Computed values

Q: What does r²SCAN on r²SCAN+rVV10 geometries give for an unsupported 8-cation-layer ZrO₂ (011) slab cleaved from the monoclinic P21/c phase (p(1×2) cell, clean slab) (remark: not checked against measurements)?
A: The surface energy (mean of both faces) is 1.59 J/m², the energy relative to the bulk monoclinic (P21/c) phase is 470.1 meV per cation and the magnitude of the difference between its faces' vacuum levels is 0.00 eV.

Q: What does r²SCAN+rVV10 give for a free-standing (001) film of 6 cation layers cut from monoclinic (P21/c) Hf0.5Zr0.5O2 (Hf and Zr in alternate planes, at +1.5% biaxial strain, bare) (remark: not checked against measurements)?
A: The surface energy (mean of both faces, relative to the equally strained crystal) is 1.96 J/m², the energy relative to the bulk monoclinic (P21/c) phase without strain is 579.7 meV per cation, the energy of the equally strained crystal that it was cut from relative to the bulk monoclinic (P21/c) phase without strain is 21.1 meV per cation and the magnitude of the difference between its faces' vacuum levels is 0.08 eV.

Q: What does LDA on r²SCAN+rVV10 geometries give for a free-standing (010) film of 8 cation layers cut from non-polar orthorhombic (Pbcn) HfO2 (indexed on a 4.9 × 5.7 × 5.2 Å cell, bare) (remark: not checked against measurements)?
A: The surface energy (mean of both faces) is 1.62 J/m², the energy relative to the bulk monoclinic (P21/c) phase is 507.8 meV per cation, the energy of the crystal that it was cut from relative to the bulk monoclinic (P21/c) phase is 184.9 meV per cation and the magnitude of the difference between its faces' vacuum levels is 0.00 eV.

Task: estimate the HSE06 on r²SCAN+rVV10 geometries result for a free-standing (100) film of 6 cation layers cut from brookite (Pbca) TiO2 (indexed on a 9.2 × 5.4 × 5.1 Å cell, with 1 HF taken up on each face per 28 Å² cell) (remark: not checked against measurements).
Answer: surface energy (mean of both faces, relative to the crystal and free HF at 0 K) 0.12 J/m² and energy change from the bare film (per HF taken up, negative if favorable) -1.495 eV

Q: What does PBEsol on r²SCAN+rVV10 geometries give for a substrate-free alpha-Al₂O₃ film (R3̄c corundum) with (0001) orientation and 8 layers of cations (1 O replaced with 1 NH per face per 20 Å² surface unit cell, indices based on a 4.8 × 4.8 × 13.0 Å unit cell) (remark: not checked against measurements)?
A: The surface energy (mean of both faces, relative to the crystal and free NH3 and H2O at 0 K) is 3.01 J/m², the energy relative to the bulk α (corundum, R-3c) phase and free NH3 and H2O at 0 K is 458.9 meV per cation and the energy change from the bare film (per O replaced by NH, taking up NH3 and giving off H2O, negative if favorable) is 1.412 eV.

Q: What does LDA on r²SCAN+rVV10 geometries give for a free-standing wurtzite (P6_3mc) AlN(101̄0) slab with 6 cation layers (in-plane lattice constants optimized, areas taken before relaxation, unpassivated) (remark: not checked against measurements)?
A: The surface energy (mean of both faces) is 2.46 J/m², the energy relative to the bulk wurtzite (P63mc) phase is 394.3 meV per cation and the magnitude of the difference between its faces' vacuum levels is 0.00 eV.